First-principles data

Crystal; Space group; Case; experiment; Method; Remark; Result
orthorhombic Ti₂ZrSnO₈; Pmm2, orthorhombic; -; -; PW91; -; volume per atom 11.0 Å^3/atom
rhombohedral Zn₃GeO₄; R3m, rhombohedral; -; -; vdW-DF; -; electron band mass 0.19 m_e
tapiolite iron(II) tantalate; -; ferromagnetically ordered; FeTa2O6 (P42/mnm): ordered moment 4.08 μB (for Fe); DFT (PBEsol); -; largest on-site spin moment 3.494 μB
rhombohedral InGaAsN; R3m, rhombohedral; -; -; DFT (PBE); -; near-Fermi-level density of states (DOS, window half-width ≈ 0.2 eV) 0.299 states/eV per atom
InAlSb2; P3m1; -; -; GW (G₀W₀@PBE); -; theoretical minimum direct band gap 0.944 eV
rhombohedral GaInAsSb; R3m, rhombohedral; -; -; DFT (PBE); without LO-TO splitting; top zone-centre optical mode 207 cm-1
In3AlGaN2P3; Cm; -; -; SevenNet-l3i5 (machine-learned potential); -; ΔEf -0.21 eV per atom
trigonal platinum dialuminide; P3̄m1, trigonal; -; -; revPBE; -; near-Fermi-level density of states (DOS, window half-width ≈ 0.2 eV) 0.357 states/eV per atom
orthorhombic PbHfSr₂O₆; Pmm2, orthorhombic; -; -; LAK; doubtful: it includes the strain energy of another functional's geometry; ΔEf -2.80 eV per atom
rhombohedral MoTa₂HfC₄; R3m, rhombohedral; -1.5% strain applied along the [11̄00] axis; -; r2SCAN meta-GGA; -; volume per atom 11.1 Å^3/atom
tetragonal Al₂NiRu; P4/mmm, tetragonal; -; -; DFT (PBE); -; "a 3.003 angstrom; lattice parameter c 5.720 angstrom; D_calc 6.878 g/cm3; mean nearest-neighbour distance 2.560 angstrom"
rhombohedral InHg; R3̄m, rhombohedral; -1.2% biaxial strain parallel to (0001); -; PET-OMAD-S (machine-learned potential); -; "strain energy per atom 0.922 meV per atom; mean in-plane stress σ∥ (positive = tensile) -0.553 GPa"